Calculated properties

We ran MACE-MPA-0 (machine-learned potential) on tetragonal Ru4NbTa3 in I4/mmm (remark: doubtful: the cell and its end members may not have kept one structure) and found that its TaRu–NbRu mixing energy (P4/mmm endmembers as reference) is -1.537 meV/atom.